First-principles data

* Rb2Te4Zn3 (Ibam): r²SCAN+rVV10 formation energy -0.82 eV per atom
* Be11Ni6Sc2 (R-3m), no spin: DFT (r2SCAN) formation energy -0.33 eV per atom